Computed values

[r2SCAN] Co₂RhPt in No. 123 (remark: metallic, and in good metals electrons carry most of the heat): bulk over shear modulus = 2.14, transverse sound speed = 2.83 km/s, mean sound speed = 3.16 km/s, Debye temperature = 399 K, minimum lattice thermal conductivity = 1.1 W/(m K)
[r2SCAN] Fe₃RhO in No. 221: bulk over shear modulus = 15.4, transverse sound speed = 1.11 km/s, mean sound speed = 1.27 km/s, Debye temperature = 166 K
[r2SCAN] ScHf₂Zn in No. 139 (remark: metallic, and in good metals electrons carry most of the heat): bulk over shear modulus = 1.54, longitudinal sound speed = 4.28 km/s, transverse sound speed = 2.52 km/s, mean sound speed = 2.80 km/s, Debye temperature = 305 K, minimum lattice thermal conductivity = 0.69 W/(m K)
[r2SCAN] Ti2MnRu in P4/mmm: bulk over shear modulus = 2.47
[r2SCAN] V₅Cr₃ in No. 123: bulk over shear modulus = 2.67
[r2SCAN] BaPd₄SbAs₂ in No. 123: bulk over shear modulus = 3.93
[r2SCAN] Ca2CuAu3Ga4 in P-4m2 (remark: metallic, and in good metals electrons carry most of the heat): bulk over shear modulus = 4.41, longitudinal sound speed = 3.57 km/s, transverse sound speed = 1.49 km/s, mean sound speed = 1.69 km/s, Debye temperature = 186 K, minimum lattice thermal conductivity = 0.50 W/(m K)
[r2SCAN] MnNi3Al2 in P-3m1: bulk over shear modulus = 3.24, transverse sound speed = 2.79 km/s, mean sound speed = 3.14 km/s, Debye temperature = 410 K